When a C atom (in C2H5; bonded to 2 H and C, and to 3 Co of the surface) of reacted GaEt3 (split into C4H10Ga (on Co) and C2H5 (on Co)) on Co(0001) (clean surface) (coverage 1.19 × 10¹⁴ cm⁻²) is calculated with PBEsol ΔSCF on r2SCAN+rVV10 geometries (remark: its lab check passed, but had no case like this; other products may be lower), the core-level C 1s binding energy (from the Fermi level, calibrated to one measured line) is 284.12 eV.
When a Ga atom (in C2H6Ga; bonded to 2 C, and to Cl of the surface) of reacted GaMe3 (split into C2H6ClGa (with Cl from the slab, with no bond to the surface) and CH3 (on Si)) on Si(100)-(2×1) with the dangling bond of every dimer atom saturated by one Cl (coverage 0.85 × 10¹⁴ cm⁻²) is calculated with PBEsol ΔSCF on r2SCAN+rVV10 geometries (remark: its lab check passed, but had no case like this; its calibration, in a metal, may not carry over; other products may be lower), the core-level Ga 2p3/2 binding energy (from the vacuum level of the adsorbate-free surface, calibrated to one measured line) is 1123.01 eV.
When the etch step (*Ge)(*Si)(*SiCl)GeCl + Cl2(g) → (*Si)(*SiCl)GeCl2 + *GeCl (Cl2 breaking the Ge-Ge back bond) on chlorine-passivated Si$_{0.5}$Ge$_{0.5}$(100)-2×1 surface with a single Cl bonded to every dimer atom (at the Ge that starts bonded to Cl at 2.16, Si at 2.40, Si at 2.47 and Ge at 2.44 Å, whose 2.44 Å bond breaks, 1.22 nm² cell) is calculated with RPBE//r2SCAN+rVV10 (remark: r2SCAN+rVV10 missed its lab check on barriers; a lower path may exist; one random arrangement of the alloy), the activation barrier (from the adsorbed state) is 1.90 eV, the transition-state energy (relative to the separated reactants) is 2.01 eV, the reverse barrier is 1.95 eV and the overall barrier (largest rise from any state to a later one) is 2.01 eV.
We ran r2SCAN+rVV10 on the reaction C5H7O2* + H2 → Hacac + H* at a full inhibitor layer of acetylacetone (enol) (bound by Hacac + OH* → C5H7O2* + H2O; 3.1 per nm²) on amorphous Ta$_2$O$_5$ with 4.7 OH per 100 Å² of surface (supercell area of 1.27 nm²) (remark: one patch of a glass that a learned potential made; the slab has a lower form) and found that its length of the new H-Ta bond in the product is 1.84 Å.
When Sn on Se's site in monoclinic As2Se3 [P21/c] (on the 4e site with 2 As neighbours at a mean 2.41 Å) is calculated with DFT-HSE06, the distance from the Sn atom to its nearest neighbour, Se (charge +2) is 2.77 Å, the displacement of the Sn atom from the lattice site (charge +2) is 1.70 Å, the distance from the Sn atom to its nearest neighbour, As (charge 0) is 2.76 Å, the displacement of the Sn atom from the lattice site (charge 0) is 0.68 Å, the distance from the Sn atom to its nearest neighbour, As (charge -1) is 2.73 Å and the displacement of the Sn atom from the lattice site (charge -1) is 0.23 Å.
We ran ωB97X-D3(BJ) on gaseous HfF2(NMe2)2⁻ (doublet, anion of: bis(dimethylamido)difluorohafnium) (remark: the ion is at best metastable) and found that its Hf-F distance (center to ligand) is 1.992 Å, its Hf-N distance (center to ligand) is 2.109 Å, its F-Hf-F angle is 176 degrees, its F-Hf-N angle is 91 degrees and its N-Hf-N angle is 131 degrees.
We ran DD-RSH-CAM on an As-for-Ca substitution (As$_{Ca}$) in cubic CaF$_2$ (remark: this charge state isn't settled) and found that its distance from the As atom to its nearest neighbour, F (charge -1) is 2.10 Å, its displacement of the As atom from the lattice site (charge -1) is 1.14 Å, its distance from the As atom to its nearest neighbour, F (charge -2) is 2.12 Å, its displacement of the As atom from the lattice site (charge -2) is 1.01 Å, its distance from the As atom to its nearest neighbour, F (charge -3) is 2.22 Å and its displacement of the As atom from the lattice site (charge -3) is 1.18 Å.
When the initial uptake of MoCl5 after the inhibitor 3-hexyne (100 Pa; a layer with a one-molecule gap in each cell wherever it stays) on pristine Co(0001) compared to a-SiO$_2$ with a surface OH density of 4.1 per nm² (precursor pressure of 10 Pa) is calculated with transition-state theory on optB88-vdW//r2SCAN+rVV10 (no better than guessing on published processes) (remark: r2SCAN+rVV10 missed its lab check on sticking probabilities; first steps on ideal surfaces, not a film's selectivity; one patch of a glass that a learned potential made; the limits are for a further step that takes 1 s or no time; the slab has a lower form; this approach missed its lab check on selectivity; uptake on Co(0001) may be too high; uptake on SiO2 may be too low), the lower limit of log10 of the uptake rate on Co(0001) over that on SiO2 (550 °C) is -3.0 and the upper limit of log10 of the uptake rate on Co(0001) over that on SiO2 (550 °C) is 1.0.
We ran r2SCAN+rVV10//rev-vdW-DF2 on Mo(NH)I$_2$(ad) → MoNI$_2$(ad) + H(ad) on β-Mo$_2$N(001) (Mo/N-terminated) (remark: this method puts whole depositions too far uphill; the program warned about an electronic state) and found that its reaction energy (each species adsorbed separately) is 0.01 eV.
We ran harmonic transition-state theory on r2SCAN+rVV10//rev-vdW-DF2 on CHOH(ads) → HCO(ads) + H(ads) on the Rh(111) surface (remark: the same calculation in rev-vdW-DF2 missed its lab check on barriers; the slab's lower magnetic state isn't used) and found that its log10 of the forward rate constant in s⁻¹ (200 °C) is 8.6, its log10 of the forward rate constant in s⁻¹ (300 °C) is 9.5, its log10 of the forward rate constant in s⁻¹ (400 °C) is 10.1 and its log10 of the backward rate constant in s⁻¹ (300 °C, per site at unit coverages) is 3.3.
When an N atom (in C6H18HfN3; bonded to 2 C and Hf; one of 3 alike) of the adsorbed product of the step O-H* + Hf(NMe2)4 → O-Hf(NMe2)3* + HNMe2 on fully oxygen-covered TiN(111), with the O adatoms extending the N sublattice and a third of them carrying H (coverage 1.08 × 10¹⁴ cm⁻²) is calculated with r2SCAN ΔSCF on r2SCAN+rVV10 geometries (remark: its lab check passed, but had no case like this; an idealized termination; the product may have lower forms), the initial-state part of the N 1s shift (relative to the substrate's own line) is -0.51 eV.
We ran r2SCAN+rVV10 on lanthanum and molybdenum co-doped ZrO$_2$, monoclinic P21/c polymorph, 6.25% and 3.12% of cation sites respectively (zero stress, one Zr$_{29}$La$_2$MoO$_{64}$ special quasirandom structure (SQS)) (remark: not checked against measurements) and found that its mean optical permittivity is 5.00.
When a Be-for-Zn substitution (Be$_{Zn}$) in GaInZnO$_4$ [R3m] (ordered model, q = 0, defect density 1e20 cm⁻³, orientational average) is calculated with PBEsol (partly with r2SCAN force constants) + T-matrix and Boltzmann transport (remark: the same calculation in r2SCAN missed its lab check; the real, disordered material conducts heat much less well), the lattice thermal conductivity at 200 K is 35.0 W/(m K), the lattice thermal conductivity at 400 K is 15.0 W/(m K) and the lattice thermal conductivity at 600 K is 9.53 W/(m K).
When Ta at the coincidence interface of Cu(111) with Ru(0001) (one solute atom per 0.72 nm², matched at 13:12 surface cells, rotated by 16.1°, Ru strained by -2.7% and -2.7%) is calculated with DFT-PBEsol (remark: the same calculation in r2SCAN missed its lab check; an idealized interface, with no sites tried inside the Ru; the conductor would break within itself first), the Rice-Wang change in the work of separation per solute atom (negative if embrittling) (solute on the Ru fracture surface) is 0.82 eV.
We ran r2SCAN+rVV10 on calcium-doped HfO$_2$ in the polar Pca2_1 phase, Ca on 3.12% of cation sites with compensating V_O on 1.56% of O sites (uniform switching through the tetragonal structure, (111) film, ε$_{biax}$ = +2%, one quasirandom Hf$_{31}$CaO$_{63}$ cell) (remark: the tetragonal structure is no minimum here, so the path may pass by others) and found that its volume per cation site (at the transition state) is 33.70 Å³ and its calculated band gap (at the transition state) is 4.53 eV.
We ran DFT-r2SCAN on one impact of a neutral 15 eV Ar atom on bare ($\bar{1}$11)-oriented monoclinic HfO$_2$ surface (incident along the normal, aimed at a point 0.1 Å from the highest atom, which is O, on a line that passes 0.10 Å from O at the top and 1.82 Å from Hf 0.9 Å below the top, slab at 0 K, at the moment of the greatest force on the projectile) (remark: not checked against measurements; one trajectory, not a mean) and found that its potential energy (relative to the slab at rest and the projectile far away) is 6.60 eV.
When a shorted capacitor of polar (Pca21) Hf0.5Zr0.5O2 (001) between Mo(110) electrodes (8 cation planes thick, ordered alloy, bcc Mo strained to fit the film, abrupt single-domain model, polarization counted from cubic fluorite, polarized from bottom to top, with one O vacancy in the outermost layer at the bottom interface, one per 79 Å², neutral cell) is calculated with PBEsol on r2SCAN+rVV10 geometries (remark: not checked against measurements), the vacancy formation energy (relative to O2 at 0 K, uncorrected) is 4.20 eV.
When a freestanding (001)-oriented ZrO$_2$ thin film 6 cation layers thick, cut from the ferroelectric orthorhombic Pca2_1 phase (polar axis c, in-plane lattice relaxed, with areas as cut, with 1 × (OH⁻ added on the positive face and H⁺ added on the negative face) per 27 Å² cell) is calculated with r2SCAN+rVV10 (remark: not checked against measurements; rough, as the bare film leaves this phase), the energy change from the bare film (per pair of charges put on the faces, taking up H2O, negative if favorable) is 0.512 eV.
When the transition state of the gas-phase abstraction Pt(MeCp)(CH3)3 + NH2 → Pt(MeCp)(CH2)(CH3)2 + NH3 (doublet path) is calculated with ωB97X-D3(BJ), the C-H distance (breaking bond) is 1.28 Å, the C-H Mayer bond order (breaking bond) is 0.62, the N-H distance (forming bond) is 1.33 Å and the N-H Mayer bond order (forming bond) is 0.46.
We ran PBEsol ΔSCF on r2SCAN+rVV10 geometries on a C atom (bonded to H and 2 O) of intact adsorbed HCOOH on clean (100) surface of germanium with p(2×2) ordering of buckled dimers (coverage 0.78 × 10¹⁴ cm⁻²) (remark: not checked against measurements; less sure, as electrons probably drifted into a level that the hole pulls down) and found that its core-level C 1s binding-energy shift (relative to C bonded to H and 2 O in gaseous HCOOH) is -2.46 eV.
When the reaction Mo(NtBu)2(NMe2)2 → Mo(NtBu)2(NMe2)* + NMe2* (Mo(NtBu)2(NMe2)2 = bis(tert-butylimido)bis(dimethylamido)molybdenum) at a full inhibitor layer of butanethiol (bound by BuSH → C4H9S* + ½ H2; 5.9 per nm²), less one molecule per cell, on bare Mo(110) slab (supercell area 1.54 nm², p$_{gas}$ = 10 Pa) is calculated with transition-state theory on rev-vdW-DF2//r2SCAN+rVV10 (remark: not checked against measurements; a structure isn't fully relaxed; a surface atom is drawn up, over an unknown barrier; from a constrained structure, not a true saddle; its electronic state is in doubt; the final products' energy is unknown; with estimated vibrations), the log10 of the net rate per site in s⁻¹, ignoring competing reactions (150 °C) is -74.4, the log10 of the net rate per site in s⁻¹, ignoring competing reactions (250 °C) is -61.6 and the log10 of the net rate per site in s⁻¹, ignoring competing reactions (350 °C) is -52.9.
We ran DFT-r2SCAN on a-SiOₓ with x = 1.75 and one extra Al atom (charge state 0, averaged over cells) (remark: not checked against measurements; the glass is a bond-switching model) and found that its barrier to migrate 10 Å from its lowest site is 2.30 eV.
We ran r2SCAN+rVV10 on the reaction OH* + EtSH → SEt* + H2O (EtSH = ethanethiol) on amorphous Al$_2$O$_3$ with 7.2 OH per 100 Å² of surface (supercell area of 1.11 nm²) (remark: an unconfirmed saddle; one patch of a glass that a learned potential made; other bonds change too; the slab has a lower form) and found that its Bader charge of the reacting O atom at the transition state is -1.29 e, its Bader charge of the reacting S atom at the transition state is -0.67 e and its Bader charge of the reacting H atom at the transition state is 0.53 e.
We ran RPBE on r2SCAN geometries on a neutral Al vacancy (V$_{Al}$) in AlNi [Pm$\bar{3}$m] (remark: not checked against measurements; the vacancy reconstructs) and found that its formation energy (against bulk Al) is 2.08 eV.
When an a-HfO$_2$ film with TiN(111) top and bottom electrodes and 5.2 × 10¹⁴ extra O atoms/cm² (interface index 2) is calculated with DFT-PBEsol (remark: one small model of the interface; the same calculation in HSE06 failed its lab check), the electron barrier from the Fermi level to the oxide's CBM is 0.54 eV.
When a 5-atom Co cluster on monolayer 1T-HfS2 (lowest heaped or upright form) is calculated with r2SCAN+rVV10, the shortest Co-Co distance within the cluster is 2.33 Å, the shortest distance to a surface S atom is 2.11 Å, the net Bader charge on the cluster is 1.15 e, the net Hirshfeld spin moment on the cluster is 7.8 μB and the adhesion energy against the free cluster frozen in this shape (positive if bound) is 8.08 eV.
We ran PBE0-D3(BJ)/SMD//B3LYP-D4 on Si–N bond cleavage in SiF$_3$-NH$_2$ (silicon nitride cluster model) via acid hydrolysis with aqueous H$_3$O⁺ (1 M etchant, 3 more waters treated explicitly, associative channel) (remark: this method missed its lab check; a structure keeps a stray imaginary mode; probably too high, as the hydronium must stay beside the bond) and found that its Gibbs energy of the third transition state relative to the separated reactants (H transfer, 25 °C) is -15.2 kJ/mol.
We ran rev-vdW-DF2 on the bond-breaking step that turns adsorbed HN(CH$_3$)$_2$ into adsorbed N(CH$_3$)$_2$ plus hydrogen adatom on Ni/Si-terminated NiSi(111) (remark: not checked against measurements) and found that its reaction energy (each species adsorbed separately) is -0.30 eV.
When an O vacancy in amorphous In-Ga-Zn oxide (In:Ga:Zn = 3:1:1) (168-atom sample no. 4) is calculated with HSE06 + transition-state theory with r2SCAN prefactors (remark: a learned potential made the glass; not checked against measurements; the highest saddle's energy is only estimated), the log10 of the defect's diffusivity in cm²/s (at 100 °C, Fermi level at the conduction band minimum, with trapping at charge 0) is -17.9, the log10 of the defect's diffusivity in cm²/s (at 200 °C, Fermi level at the conduction band minimum, with trapping at charge 0) is -14.4, the log10 of the defect's diffusivity in cm²/s (at 300 °C, Fermi level at the conduction band minimum, with trapping at charge 0) is -12.2 and the log10 of the defect's diffusivity in cm²/s (at 400 °C, Fermi level at the conduction band minimum, with trapping at charge 0) is -10.7.
We ran r2SCAN + Landauer transport on O at the (10-13)[1-210] symmetric tilt grain boundary in hcp Ru (interstitial, 4.5 solute atoms per nm²) (remark: this method missed its lab check on pure metals' clean boundaries; may not be converged) and found that its specific resistance added to the clean boundary's is 0.272 fΩ m², its specific resistance is 0.590 fΩ m², its mean electron reflection probability is 51.0 % and its Landauer conductance per area is 0.8635 ×10¹⁵ S/m².
We ran HSE06 on r2SCAN+rVV10 geometries on polar orthorhombic (Pca21) Hf0.5Zr0.5O2 (clamped to the polar phase's (001) plane at -1% biaxial strain, in its own lowest orientation, one quasi-random Hf16Zr16O64 cell) (remark: not checked against measurements) and found that its highest filled level relative to the polar Pca21 film's (aligned at the anions) is 0.00 eV and its lowest empty level relative to the polar Pca21 film's (aligned at the anions) is 0.00 eV.
We ran DFT-HSE06 on an N vacancy near the interface of Si3N4 on the polar faces of Al0.25Ga0.75N (1.4 Å into the amorphous Si3N4 from interface 2, the N face, (000-1), of Al0.25Ga0.75N against Si3N4, at a site bonded to 3 Si) (remark: one site in one model) and found that its net spin moment (charge state -1) is 0.00 μB and its shortest distance across the vacancy, Si-Si (charge state -1) is 2.38 Å.